Relaxed structures from a DFT study of the reaction O-GaMe2* + O → O-GaOMe* + Me (ligand's substitution by a radical; following O-H* + GaMe3 → O-GaMe2* + CH4; the grafted Ga is bonded to one O and one OH of the surface) on hydroxylated β-Ga2O3(010), with 5.8 terminal OH and 5.8 bridging OH per nm²

They can include metastable forms and reference structures, such as a clean host or a free molecule. Learned potentials proposed many of the starting structures, and made any amorphous part.

A slab (CGa49H34O89, net moment 1 μB), relaxed in r2SCAN+rVV10 with the first 64 atoms held:
173
Lattice="11.595 0 0 -2.9132 11.8541 0 0 0 27.5" pbc="T T F"
H 0.086 2.013 6
H 5.876 2.017 6.003
H 3.481 5.823 6.08
H 9.279 5.826 6.08
H 0.776 6.104 6.14
H 6.575 6.106 6.142
H 3.143 9.469 6.338
H 8.938 9.467 6.337
O 2.661 6.245 6.366
O 8.458 6.245 6.366
O -0.102 5.953 6.536
O 5.697 5.956 6.538
O 2.764 10.25 6.752
O 8.56 10.249 6.75
O -0.211 1.915 6.909
O 5.583 1.913 6.912
H -0.789 7.461 7.334
H 5.008 7.463 7.335
H 4.661 0.448 7.402
H 10.461 0.448 7.402
H -1.98 11.414 7.382
H 3.818 11.414 7.382
H 4.384 3.201 7.571
H 10.173 3.206 7.567
Ga 0.117 4.928 8.009
Ga 5.914 4.929 8.009
Ga 2.827 6.977 7.999
Ga 8.624 6.977 8
O 1.466 0.061 8.066
O 7.262 0.062 8.067
O -1.32 7.886 8.054
O 4.476 7.888 8.054
O 1.3 11.826 8.138
O 7.098 11.827 8.137
O 1.547 3.789 8.156
O 7.344 3.789 8.156
O 4.306 3.982 8.152
O 10.102 3.982 8.155
O 1.374 8.075 8.206
O 7.172 8.075 8.206
Ga 1.709 9.922 8.244
Ga 7.506 9.922 8.244
Ga 1.116 1.959 8.26
Ga 6.912 1.959 8.261
Ga 2.921 4.041 9.534
Ga 8.717 4.042 9.535
Ga 4.236 1.048 9.644
Ga 10.034 1.049 9.644
O 2.686 2.036 9.598
O 8.483 2.036 9.598
O 0.06 5.902 9.586
O 5.857 5.903 9.587
O 2.857 5.961 9.554
O 8.654 5.961 9.554
Ga -0.03 7.827 9.558
Ga 5.768 7.827 9.558
O 0.17 9.834 9.603
O 5.967 9.835 9.604
Ga -1.381 10.825 9.586
Ga 4.416 10.825 9.586
O 2.834 9.941 9.747
O 8.632 9.941 9.747
O 0.026 1.931 9.768
O 5.823 1.93 9.769
Ga 8.695 7.017 11.048
O -1.291 7.891 11.034
O 4.501 7.879 11.037
O 1.537 3.846 11.136
O 7.338 3.846 11.142
O 4.149 3.982 11.051
O 9.944 3.971 11.062
Ga -0.043 4.837 11.073
Ga 5.766 4.839 11.075
Ga 2.897 7 11.071
O 1.332 8.015 11.139
O 7.123 8.02 11.133
O 4.273 0.05 11.189
O 10.071 0.051 11.188
Ga 1.327 1.868 11.22
Ga 7.123 1.875 11.228
Ga 1.553 9.998 11.215
Ga 7.34 9.997 11.208
O -1.403 11.813 11.159
O 4.394 11.819 11.155
O 8.616 5.963 12.546
Ga 2.98 4.04 12.564
Ga 8.786 4.042 12.601
O 0.027 5.9 12.58
O 5.844 5.906 12.578
O 2.796 5.953 12.585
Ga -0.114 7.824 12.551
Ga 5.661 7.822 12.562
O 0.099 9.81 12.649
O 5.875 9.807 12.642
Ga 4.353 1.057 12.739
Ga 10.146 1.068 12.732
O 0.172 1.917 12.745
O 2.776 2.059 12.669
O 8.57 2.059 12.667
O 8.498 9.935 12.738
Ga -1.482 10.804 12.711
Ga 4.315 10.83 12.717
O 5.968 1.911 12.755
O 2.708 9.949 12.752
O 4.284 4.031 14.011
Ga 8.595 7.011 14.041
O 4.364 7.829 14.013
O -1.415 7.913 13.99
O 10.046 4 14.07
Ga 0.039 4.872 14.095
Ga 5.882 4.906 14.106
Ga 2.78 6.939 14.132
O 1.244 7.954 14.148
O 7.016 7.957 14.136
O 10.057 0.022 14.244
O 1.613 3.906 14.182
O 7.409 3.897 14.189
Ga 1.442 9.952 14.239
Ga 7.219 9.957 14.219
O 4.255 0.023 14.263
Ga 1.41 1.884 14.259
Ga 7.221 1.908 14.276
O -1.432 11.807 14.272
O 4.361 11.834 14.276
Ga 3.196 3.993 15.517
O 8.751 5.975 15.51
Ga -0.32 7.827 15.495
Ga 5.463 7.853 15.524
O 2.786 2.162 15.636
O 0.121 5.993 15.593
O 0.028 9.652 15.629
O 5.819 9.687 15.586
O 0.047 1.921 15.652
O 5.829 1.951 15.67
O 8.602 2.168 15.651
Ga 8.936 4.038 15.652
O 2.838 5.883 15.675
O 5.933 5.964 15.655
O 8.519 9.862 15.726
Ga 4.212 1.024 15.824
Ga 10.011 1.017 15.809
O 2.725 9.903 15.76
Ga -1.424 10.771 15.806
Ga 4.383 10.808 15.817
H -0.057 2.762 16.144
H 5.784 2.731 16.252
H -0.273 5.473 16.336
H 5.429 5.468 16.349
H 3.369 6.407 16.352
H 7.991 10.3 16.439
H 2.19 10.339 16.47
O 10.573 4.056 16.827
O 4.525 4.065 16.868
O 4.361 7.531 16.994
O -1.322 7.544 17.162
Ga 8.578 6.496 17.255
H 3.906 8.315 17.318
O 1.484 11.831 17.284
O 7.323 11.816 17.264
O -1.275 11.439 17.471
O 4.572 11.509 17.461
O 8.488 4.602 17.588
H 0.822 0.024 17.743
H 6.702 0.142 17.743
H 10.383 3.792 17.735
H -1.364 8.334 17.715
H 0.6 11.675 17.665
H 6.446 11.67 17.665
H 4.234 4.029 17.782
H 7.272 8.567 17.943
C 7.401 7.565 18.358
H 6.422 7.102 18.465
H 7.856 7.662 19.346

A slab (CGa49H34O89, net moment 1 μB), relaxed in r2SCAN+rVV10 with the first 64 atoms held:
173
Lattice="11.595 0 0 -2.9132 11.8541 0 0 0 27.5" pbc="T T F"
H 0.086 2.013 6
H 5.876 2.017 6.003
H 3.481 5.823 6.08
H 9.279 5.826 6.08
H 0.776 6.104 6.14
H 6.575 6.106 6.142
H 3.143 9.469 6.338
H 8.938 9.467 6.337
O 2.661 6.245 6.366
O 8.458 6.245 6.366
O -0.102 5.953 6.536
O 5.697 5.956 6.538
O 2.764 10.25 6.752
O 8.56 10.249 6.75
O -0.211 1.915 6.909
O 5.583 1.913 6.912
H -0.789 7.461 7.334
H 5.008 7.463 7.335
H 4.661 0.448 7.402
H 10.461 0.448 7.402
H -1.98 11.414 7.382
H 3.818 11.414 7.382
H 4.384 3.201 7.571
H 10.173 3.206 7.567
Ga 0.117 4.928 8.009
Ga 5.914 4.929 8.009
Ga 2.827 6.977 7.999
Ga 8.624 6.977 8
O 1.466 0.061 8.066
O 7.262 0.062 8.067
O -1.32 7.886 8.054
O 4.476 7.888 8.054
O 1.3 11.826 8.138
O 7.098 11.827 8.137
O 1.547 3.789 8.156
O 7.344 3.789 8.156
O 4.306 3.982 8.152
O 10.102 3.982 8.155
O 1.374 8.075 8.206
O 7.172 8.075 8.206
Ga 1.709 9.922 8.244
Ga 7.506 9.922 8.244
Ga 1.116 1.959 8.26
Ga 6.912 1.959 8.261
Ga 2.921 4.041 9.534
Ga 8.717 4.042 9.535
Ga 4.236 1.048 9.644
Ga 10.034 1.049 9.644
O 2.686 2.036 9.598
O 8.483 2.036 9.598
O 0.06 5.902 9.586
O 5.857 5.903 9.587
O 2.857 5.961 9.554
O 8.654 5.961 9.554
Ga -0.03 7.827 9.558
Ga 5.768 7.827 9.558
O 0.17 9.834 9.603
O 5.967 9.835 9.604
Ga -1.381 10.825 9.586
Ga 4.416 10.825 9.586
O 2.834 9.941 9.747
O 8.632 9.941 9.747
O 0.026 1.931 9.768
O 5.823 1.93 9.769
O 9.954 3.968 11.041
O -1.292 7.887 11.037
O 7.339 3.846 11.122
O 1.541 3.853 11.139
O 4.147 3.985 11.052
Ga -0.037 4.84 11.072
Ga 5.764 4.841 11.072
Ga 2.904 6.997 11.082
Ga 8.69 7.015 11.059
O 4.511 7.872 11.06
O 1.333 8.014 11.14
O 7.124 8.014 11.137
O 4.274 0.046 11.189
O 10.07 0.045 11.183
Ga 1.33 1.872 11.219
Ga 7.124 1.868 11.218
Ga 1.555 9.992 11.213
Ga 7.339 9.986 11.206
O -1.396 11.816 11.158
O 4.388 11.814 11.156
Ga 8.778 4.036 12.545
O 8.57 2.058 12.65
Ga 2.982 4.055 12.568
O 0.05 5.909 12.574
O 5.855 5.89 12.579
O 8.629 5.949 12.558
O 2.818 5.973 12.614
Ga -0.117 7.821 12.55
Ga 5.663 7.808 12.613
O 5.88 9.8 12.633
Ga 4.344 1.07 12.729
Ga 10.146 1.065 12.722
O 0.17 1.918 12.739
O 5.956 1.931 12.734
O 2.767 2.068 12.666
O 0.091 9.799 12.658
O 8.5 9.947 12.737
Ga -1.484 10.813 12.71
Ga 4.317 10.815 12.712
O 2.71 9.927 12.753
O 4.274 4.008 14.018
O 10.094 4.009 13.988
O -1.414 7.844 14.011
O 7.422 3.894 14.142
Ga 0.072 4.917 14.103
Ga 5.867 4.892 14.105
Ga 8.596 6.939 14.096
O 4.458 7.798 14.117
O 7.061 7.941 14.133
O 4.247 0.032 14.249
O 10.054 0.037 14.241
Ga 7.192 1.901 14.25
O 1.613 3.92 14.188
Ga 2.851 6.971 14.172
O 1.261 7.937 14.176
Ga 1.442 9.959 14.233
Ga 7.205 9.959 14.201
Ga 1.39 1.901 14.258
O -1.447 11.822 14.272
O 4.333 11.843 14.252
Ga 3.181 3.999 15.525
Ga 8.987 3.998 15.48
Ga -0.288 7.845 15.485
O 5.798 9.737 15.514
O 0.002 1.96 15.643
O 5.802 1.966 15.646
O 2.753 2.161 15.636
O 8.567 2.169 15.634
O 8.694 5.883 15.617
O 0.022 9.678 15.598
O 2.825 5.884 15.703
O 5.912 5.872 15.67
O 0.054 5.976 15.658
Ga 5.648 7.847 15.692
O 8.508 9.87 15.706
Ga 4.189 1.032 15.809
Ga 9.985 1.012 15.812
O 2.705 9.911 15.754
Ga -1.437 10.784 15.797
Ga 4.363 10.807 15.795
H 5.751 2.733 16.244
H -0.074 2.762 16.191
H 5.391 5.387 16.355
H -0.426 5.473 16.361
H 3.379 6.407 16.374
H 7.971 10.235 16.447
H 2.171 10.345 16.464
O 4.48 4.008 16.905
O 10.295 4.071 16.869
O 4.366 7.484 17.026
O 7.184 8.011 17.02
O -1.393 7.748 17.11
Ga 8.546 6.75 17.247
O 10.224 0.009 17.293
O 1.458 11.849 17.277
H 3.967 8.258 17.432
O 4.538 11.545 17.427
O -1.312 11.379 17.493
H -1.402 8.589 17.587
H 6.635 0.114 17.719
H 10.017 3.786 17.744
H 0.578 11.689 17.664
H 6.436 11.678 17.679
H 4.152 4.04 17.807
H -2.14 11.794 17.771
H 7.783 4.78 18.646
C 8.27 5.728 18.878
H 9.227 5.534 19.363
H 7.63 6.282 19.564
